Computed values

Compound  Case  Theory  Remark  Core-level C 1s binding energy (from the vacuum level of the adsorbate-free surface, calibrated to one measured line) [eV]
α-cristobalite SiO2 (101) with silanol number αOH = 4.9 nm⁻² (single silanols)  C atom (in C2H6OSSb; bonded to 3 H and C) of the adsorbed product of the step O-Sb(OEt)2* + H2S → O-Sb(OEt)(SH)* + EtOH (earlier: Sb(OEt)3 binds at O-H and loses OEt as EtOH), surface coverage 0.61 nm⁻²  PBEsol ΔSCF on r2SCAN+rVV10 geometries  its lab check passed, but had no case like this; the product may have lower forms; less sure, as electrons probably drifted into a level that the hole pulls down  290.31
clean monoclinic HfO2(001) slab  C atom (bonded to 2 H and 2 C; one of 2 alike) of intact adsorbed Ru(EtCp)2, surface coverage 0.95 nm⁻²  r2SCAN ΔSCF on r2SCAN+rVV10 geometries  its lab check passed, but had no case like this; the surface is metastable, as it has a lower form; partly dissociated, with a bond stretched by over 18%; a bond of the surface opens  290.37